Compound & Case & Functional & Ti-O Wiberg bond order (bond to the leaving group) & Intrinsic atomic orbital charge on the central Ti [e] & Intrinsic atomic orbital charge on the leaving O [e] \\
\hline
fifth transition state in the aqueous cleavage of the Ti-O bond of Ti(OH)2F-OTi(OH)3 (a cluster model of TiO2) by H2O2 (keeping its O-O bond) & 3 further explicit waters, etchant at 1 mol/L, a path on which the metal first binds the new group; at this point: Ti-O breaks & ωB97M-V/SMD//B3LYP-D4 & 0.08 & 1.49 & -0.81 \\
1st intermediate of aq. Ti-O cleavage by H$_{3}$PO$_{4}$ (Ti(OH)$_{2}$F-OTi(OH)$_{3}$, cluster model for TiO$_{2}$) & 3 further explicit waters, etchant at 1 mol/L, a path on which the metal first binds the new group; at this point: with the bond whole and a new group other than water on the metal & ωB97M-V/SMD//B3LYP-D4 & 0.85 & 1.56 & -0.71 \\
the second intermediate in the aqueous cleavage of the Ti-O bond of Ti(OH)2F-OTi(OH)3 (a cluster model of TiO2) by H2O2 (keeping its O-O bond) & 3 further explicit waters, etchant at 1 mol/L, a path on which the metal first binds the new group; at this point: with the bond whole and a new group other than water on the metal & ωB97M-V/SMD//B3LYP-D4 & 1.04 & 1.55 & -0.75 \\